First-principles data

| Crystal | Symmetry | Method | Result |
|---|---|---|---|
| Br$_6$Cs$_2$KU | Fm-3m | r2SCAN+U | formation energy -1.96 eV per atom |
| Br$_2$Cs$_2$F$_4$Ir | I4/mmm | r2SCAN+rVV10 | volume 23.6 Å³ per atom |
| BiCdISe$_2$ | C2/m | r2SCAN+rVV10 | distance to the next valence band 0.10 eV |
| O$_{14}$P$_3$Sr$_5$ | P6$_3$/m | r2SCAN | magnetic moment 0.00 μB per atom |
| Zr10AuBi6 | P-31m | r2SCAN | interband ε2 (0.5 eV) 71; interband ε2 (0.75 eV) 43; interband ε2 (1 eV) 35; interband ε2 (1.25 eV) 30; interband ε2 (1.5 eV) 23; interband ε2 (2 eV) 17 |
| Hf$_4$In$_2$Zn | Cmmm | r2SCAN | electrons per atom (filled shells, Hf 5d) 3.1; band centre from the Fermi level (filled shells, Hf 5d) -1.88 eV; electrons per atom (filled shells, Zn 3d) 9.9; band centre from the Fermi level (filled shells, Zn 3d) -7.51 eV; electrons per atom (filled shells, In 5s) 1.1; band centre from the Fermi level (filled shells, In 5s) -5.75 eV |
| MnRh$_3$Zn$_2$ | Cmmm | r2SCAN | states at the Fermi level per eV per atom of its element (Mn 3d) 0.44; states at the Fermi level per eV per atom of its element (Rh 4d) 0.66; states at the Fermi level per eV per atom of its element (Zn 3d) 0.019 |
| Cr2FeB2 | Cmmm | r2SCAN | nearest neighbours (B–B) 1.75 Å; nearest neighbours (Cr–B) 2.15 Å; nearest neighbours (Fe–B) 2.19 Å |